First-principles data

* silanol-terminated SiO2(101) in the α-cristobalite structure, α_OH = 4.9 OH/nm² (single silanols only), reaction O-SiMe2(OMe)* + O3 → O-SiMe(OMe)(OOOMe)* (oxidant's insertion; following O-H* + SiMe2(OMe)2 → O-SiMe2(OMe)* + MeOH; the grafted Si is bonded to one O of the surface), periodic surface cell, 1.63 nm²: transition-state theory on r2SCAN+rVV10 (remark: not checked against measurements; a lower path may exist; one determinant describes ozone poorly) log₁₀ of the rate of crossing the barrier from the gas, per free site, in s⁻¹, at p = 1 Torr and T = 100 °C -7.5, log₁₀ of the rate of crossing the barrier from the gas, per free site, in s⁻¹, at p = 1 Torr and T = 200 °C -5.5, log₁₀ of the rate of crossing the barrier from the gas, per free site, in s⁻¹, at p = 1 Torr and T = 300 °C -4.1, log₁₀ of the rate of crossing the barrier from the gas, per free site, in s⁻¹, at p = 1 Torr and T = 400 °C -3.1, log10(k/s⁻¹) from the adsorbed state at 100 °C -1.1, log10(k/s⁻¹) from the adsorbed state at 200 °C 1.6